DFT results

## PtZrSi2 (1 0 0) (#31), 8.1 Å thick
r2SCAN meta-GGA results
computed VBM–CBM gap: 0.0 eV

## HfSiO4 (0 1 0) (#65), 9.8 Å thick
DFT (PBEsol) results
ionisation energy: 6.8 eV

## SnGe2Te3 (0 1 0) (#8), 4.3 Å thick
HSE06 hybrid DFT results
E_vac − E_CBM: 3.9 eV

## WTa, slab cut parallel to the (100) plane, thickness t ≈ 8 Å
DFT (PBE) results
computed VBM–CBM gap: 0.0 eV

## β-GaS, two-dimensional crystal, 4-layer stack
HSE06 hybrid DFT results
computed direct band gap: 2.833 eV
measured: bulk GaS (P63/mmc): smallest direct gap = 2.83 eV (single crystal, 298 K, peak position, possibly excitonic, reflection peak)

## Au4Co4YLaAs4 (#6)
DFT (PBEsol) results
E_form: -0.3 eV/atom

## WTe2, two-dimensional crystal
DFT (PBEsol) results
ionisation energy: 4.6 eV

## wurtzite CdSe (P63mc)
PBE0@PBE results
computed direct band gap: 2.181 eV
measured: band gap = 1.7 eV (300 K)

## BiSb3Se4Te2, two-dimensional crystal
HSE06 hybrid DFT results
E_vac − E_CBM: 4.6 eV

## Bi2BrI3Cl2, two-dimensional crystal
PET-MAD-S 1.6+D3(BJ) (machine-learned potential) results
E_form: -0.9 eV/atom

## AlIn2AsSb2 (#156)
r2SCAN meta-GGA results
remark: doubtful
N(E) within ~0.4 eV of EF: 0.037 states/eV per atom

## Nb3TiC2N2 (11-20) (#187), 4.6 Å thick
WC results
workfunction: 3.5 eV

## ScAu3 (P63/mmc)
DFT (PBE) results
N(E) within ~0.2 eV of EF: 0.521 states/eV per atom

## AgNi (11-20) (#187), 6.8 Å thick
DFT (PBE) results
workfunction: 4.3 eV

## vacancy-ordered double perovskite Rb2TiCl6 (Fm-3m), (111) surface, 22.8 Å film
PET-OMat-S (machine-learned potential) results
surface energy σ: 0.0 J m-2

## wurtzite AlP, neutral P-on-Al antisite, 36-atom host supercell, P-rich regime
DFT (PBEsol) results
defect formation energy: 1.6 eV

## Hf3S5Se, two-dimensional crystal
DFT-LDA results
E_vac − E_CBM: 5.4 eV

## Ga2AsSb (P3m1)
DFT (PBE) results
mean atomic volume: 27 Å^3/atom

## CdHfO3 (R32), neutral Hf-on-Cd antisite, 30-atom cell
DFT (PBE) results
computed widest DOS gap near the Fermi level EF: 1.593 eV
computed gap between the highest occupied and lowest unoccupied levels: 0.163 eV

## MoGeSi (I4mm), (110) surface, 11.5 Å film
DFT (PBEsol) results
workfunction: 4.3 eV

## Mn3Ir (P63/mmc), (0001) surface, 8.0 Å film
DFT (PBE) results
remark: doubtful: it includes the strain energy of another functional's geometry
surface energy σ: 2.6 J m-2

## white tin (Sn), (1 1 0) surface, 10.5 Å thick
DFT (PBEsol) results
workfunction: 4.3 eV
measured: Sn (β, tetragonal, I41/amd): work function = 4.38 eV (photoelectric)

## GeSb2Se4 (#160), As dopant on a Se site (next to 6 Sb), 1 out of 16
r²SCAN+rVV10 results
computed widest DOS gap near the Fermi level EF: 0.279 eV
computed gap between the highest occupied and lowest unoccupied levels: 0.000 eV

## CaBGeP, (100) film, about 8 Å thick (on the ordered crystal's own axes), with Zr for the outermost Ge
DFT (PBEsol) results
ionisation energy: 3.3 eV